DFT results

Si₀.₅Ge₀.₅(100) whose mixed Si-Ge dimers bear OH on Si and H on Ge, on alternating sides of the row, reaction Ge-H* + MoOCl4 → Ge-MoOCl3* + HCl, cell footprint 1.22 nm²
functional: r2SCAN+rVV10
remark: not checked against measurements; one random arrangement of the alloy
E(adsorbed products) − E(separated reactants): -1.02 eV
ΔE, separated reactants → separated products: -0.99 eV
byproduct desorption energy, E_des: 0.03 eV

amorphous SiO₂ with 4.1 OH/nm², reaction O-H* + TiI4 → O-TiI3* + HI at a full inhibitor layer of (dimethylamino)trimethylsilane (bound by SiMe3(NMe2) + H* → SiC3H9* + C2H7N; 2.8 per nm²), 1.45 nm² slab cell, gas phase at 10 Pa
functional: transition-state theory on HSE06-D3(BJ)//r2SCAN+rVV10
remark: not checked against measurements; one patch of a glass that a learned potential made; the slab has a lower form; with estimated vibrations
activation energy of the reaction from the adsorbed state, from the local Arrhenius slope at 400 °C: 2.21 eV
log10(k/s⁻¹) from the adsorbed state at 400 °C: -4.9
log10(k_rev/s⁻¹) at 400 °C: 7.0
log10 of the probability of reaction per gas-surface collision at 400 °C: -18.1